Calculated properties

IrLi$_{6}$KO$_{6}$ (#166), point defect Ir$_{\mathrm{Li}}$ (q = 0), 28-atom cell, from the pure elements / OFR2 (remark: doubtful: it includes the strain energy of another functional's geometry) / formation energy E$_{f}$ 4.85 eV
CrAsSe (Pca21), neutral Se vacancy, 24-atom cell, from the pure elements / DFT-HSE06 (remark: doubtful: it includes the strain energy of another functional's geometry) / formation energy E$_{f}$ 2.96 eV
Sc3AgIn2 (P4/mmm), neutral Ag vacancy, 24-atom cell, from the pure elements / DFT-r2SCAN / formation energy E$_{f}$ 1.34 eV
Pd$_{13}$Pt$_{3}$ (#38), point defect V$_{\mathrm{Pd}}$ (q = 0) (site 1 of 7), 32-atom cell, Pd-rich / DFT-PBEsol (remark: doubtful) / formation energy E$_{f}$ 1.49 eV